ordered AlP0.25Sb0.75 in No. 25, +2% (001) biaxial strain; DFT (r2SCAN) (remark: doubtful); reciprocal of the direction-averaged inverse hole effective mass 0.233 m_e